[LDA] Ti4MoC2N3 in R3m: density of states within about 0.2 eV of the Fermi energy = 0.412 states/eV per atom
[vdW-DF-cx] CaBSnN in P4/nmm: density of states within about 0.2 eV of the Fermi energy = 0.232 states/eV per atom
[vdW-DF] rock-salt ZrN in Fm-3m, +1.5% biaxial strain in the (110) plane: density of states within about 0.2 eV of the Fermi energy = 0.358 states/eV per atom, Fermi-surface average of v_F = 9.496 10⁵ m/s, strain energy E_s = 7.664 meV atom⁻¹, mean in-plane normal stress in the tension-positive convention = 6.354 GPa
[PBE] AlVC2 (aluminum vanadium carbide) in P3m1, +1% biaxial strain in the (0001) plane: density of states within about 0.2 eV of the Fermi energy = 0.224 states/eV per atom, strain energy E_s = 2.907 meV atom⁻¹, mean in-plane normal stress in the tension-positive convention = 4.039 GPa
[PBEsol] intermetallic Fe4CoNi in Pm, +2.25% shear strain between [100] and [010]: density of states within about 0.2 eV of the Fermi energy = 0.931 states/eV per atom, spin polarization ratio near the Fermi energy = -34.19 %, maximum site-projected spin moment = 2.521 Bohr magnetons, strain energy E_s = 1.300 meV atom⁻¹, σ_shear = 1.711 GPa
[AM05] La2FeScO6 (lanthanum iron scandium oxide) in P4/mmm: density of states within about 0.2 eV of the Fermi energy = 0.366 states/eV per atom, spin polarization ratio near the Fermi energy = -77.73 %, maximum site-projected spin moment = 2.067 Bohr magnetons
[PBEsol+SOC] MgSiTe3, two-dimensional (2D) nanosheet: density of states within about 0.2 eV of the Fermi energy = 0.425 states/eV per atom
[PBE+D3(BJ)] ReSSe in P-3m1: density of states within about 0.2 eV of the Fermi energy = 0.631 states/eV per atom, Voigt–Reuss–Hill shear modulus = 30.35 GPa, Hill-averaged Young's modulus = 76.74 GPa, c11 = 131.0 GPa, c12 = -2.63 GPa, c13 = 41.37 GPa
[PBE] intermetallic Pd3Fe in Pmmn: density of states within about 0.2 eV of the Fermi energy = 0.659 states/eV per atom, spin polarization ratio near the Fermi energy = -50.15 %, maximum site-projected spin moment = 3.255 Bohr magnetons, relative energy E_rel (reference: Pm-3m structure) = 3.32 meV atom⁻¹; vs expt.: Pd3Fe (Pm-3m): ordered moment 2.86 μB (for Fe, ordered alloy, neutron diffraction)
[PBEsol] nickel (Ni): density of states within about 0.2 eV of the Fermi energy = 1.673 states/eV per atom, Fermi-surface average of v_F = 2.792 10⁵ m/s, spin polarization ratio near the Fermi energy = -79.81 %, Voigt–Reuss–Hill shear modulus = 106.0 GPa, Hill-averaged Young's modulus = 275.2 GPa, c11 = 313.5 GPa; vs expt.: shear modulus 73 GPa (approximate, sample dependent), Young's modulus 200 GPa (fcc, 298 K), C11 245 GPa (single crystal, 300 K)
[PBEsol] GdCoAgB2 in I-4m2, at 16 GPa: density of states within about 0.2 eV of the Fermi energy = 0.747 states/eV per atom, spin polarization ratio near the Fermi energy = -10.51 %, maximum site-projected spin moment = 6.794 Bohr magnetons
[PBE] α-ZrSi in Pnma, -0.75% biaxial strain in the (010) plane: density of states within about 0.2 eV of the Fermi energy = 0.262 states/eV per atom, strain energy E_s = 1.686 meV atom⁻¹, mean in-plane normal stress in the tension-positive convention = -2.094 GPa
[r2SCAN] V2S5 in P2/m, at 1.5 GPa: density of states within about 0.2 eV of the Fermi energy = 0.406 states/eV per atom, spin polarization ratio near the Fermi energy = 35.42 %, maximum site-projected spin moment = 1.052 Bohr magnetons
[WC] WSiC2 in Pmn21: density of states within about 0.2 eV of the Fermi energy = 0.472 states/eV per atom
[r²SCAN+D3(BJ)] YTaSe4 (yttrium tantalum selenide) in P-6m2, on the lattice of InTaSe4: density of states within about 0.2 eV of the Fermi energy = 1.008 states/eV per atom
[PBEsol] intermetallic IrPt in R-3m, +3% biaxial strain in the (10-10) plane: density of states within about 0.2 eV of the Fermi energy = 1.436 states/eV per atom, Fermi-surface average of v_F = 4.487 10⁵ m/s, strain energy E_s = 40.39 meV atom⁻¹, mean in-plane normal stress in the tension-positive convention = 14.00 GPa